Simulation summary

* orthorhombic intermetallic Mg5In2 (Cmcm, No. 63): DFT (r2SCAN) formation energy -0.10 eV atom⁻¹
* Y3Fe2Ru4 (P-1): DFT (r2SCAN) ⟨q_Bader⟩(Y) 1.56 e, ⟨q_Bader⟩(Fe) -0.17 e, ⟨q_Bader⟩(Ru) -1.09 e
* orthorhombic Tm3Fe2Ge3 (thulium iron germanide) (Cmcm, No. 63): DFT (r2SCAN) V/N 18.8 Å³/atom
* triclinic C16H32Co3N6O16S2 (P-1, No. 2): r2SCAN+rVV10 density of states effective mass for electrons 24 m_e, effective density of states at the conduction band edge at room temperature 2.9e+21 cm^-3, spacing of the two lowest conduction bands in the spin channel of the CBM 0.00 eV, hole density-of-states effective mass 17 m_e, valence band effective density of states Nv at room temperature 1.8e+21 cm^-3, energy separation to the next valence band of the same spin 0.01 eV
* triclinic C15H13NO4 (P-1, No. 2): r2SCAN+rVV10 V/N 8.8 Å³/atom
* orthorhombic Cl2OOs (Immm, No. 71): r2SCAN+rVV10 C44 14.7 GPa, C55 28.3 GPa, C66 35.0 GPa
* Ba2InSn7 (P-4m2): DFT (r2SCAN) formation energy -0.35 eV atom⁻¹
* LaMgMnSnO6 (Pc): r2SCAN+U V/N 12.0 Å³/atom
* HgBi2 (I4/mmm): r2SCAN+rVV10 spectral extent of optical hyperbolicity 0.00 eV, average interband ε₂ between 800 and 2500 nm 17
* monoclinic BaGa2PaBr8 (barium gallium protactinium bromide) (P2/m, No. 10): r2SCAN+rVV10 shifted to the HSE06 gap lowest photon energy with direct absorption coefficient α_dir ≥ 1 μm⁻¹ 4.35 eV, calculated absorption threshold measured from the band-gap energy 1.15 eV, lowest photon energy with direct absorption coefficient α_dir ≥ 10 μm⁻¹ 5.57 eV, direct absorption coefficient at 589 nm 0.00 per μm, ideal solar cell efficiency for a 0.5 μm thick absorber with direct absorption only 0.2 %
* triclinic B12Ba8Ga10O41 (P-1, No. 2): DFT (r2SCAN) me* 0.54 m_e
* cubic Ti6In2O (titanium indium oxide) (Fm-3m, No. 225): DFT (r2SCAN) V/N 16.1 Å³/atom
* KYMgBr6 (P-31c): r2SCAN+rVV10 Br quadrupolar coupling constant CQ (absolute value) 76.4 MHz, maximum bromine nuclear quadrupole resonance (NQR) frequency 38.7 MHz
* monoclinic Ba4Br2GeSe (P2/m, No. 10): r2SCAN+rVV10 ħω_p 0.41 eV, rms electron group velocity at EF 1.85 ×10⁵ m/s, ρ0λ product 589 ×10⁻¹⁶ Ω m², plasma frequency along the direction where it is lowest 0.30 eV, maximum plasma frequency 0.56 eV, product of resistivity and electron mean free path along the most favourable axis 324 ×10⁻¹⁶ Ω m²
* tetragonal Y2Pt5Si2 (yttrium platinum silicide) (P4/mmm, No. 123): DFT (r2SCAN) Si–Si nearest-neighbor distance 2.34 Å, shortest Pt–Si bond length 2.40 Å, shortest Y–Pt bond length 2.93 Å
* MnAm2SbO7 (Imma): r2SCAN+U shortest Sb–O bond length 1.98 Å, shortest Mn–O bond length 2.01 Å, shortest Am–O bond length 2.24 Å